DFT results

crystal	symmetry	case	functional	remark	result	lab value
GeO4Si	C222_1	uniaxial [001] strain of +1%	GGA-PBE	-	length of lattice vector a 7.175 Å; unit-cell parameter b 7.184 Å; unit-cell edge length c 7.184 Å; ρ 2.955 g/cc; nearest-neighbor distance averaged over all atoms 1.656 Å; minimum distance from Si to its nearest neighbors 1.635 Å	-
HfO6Pb2Ti	I4mm	at 5 GPa	r²SCAN	-	cell volume per atom 12.9 A^3/atom	-
CoMo2	Fm-3m	-	MS2	not the ground state; doubtful	largest single-site spin moment (m_max) 1.159 μ_B	-
alpha-HgS	-	ε_biax = -0.75% in the (10-10) plane	PBEsol+D3(BJ)	-	theoretical bandgap 0.31 eV	unstrained HgS (α (cinnabar, hexagonal), P3121): band gap 2.0 eV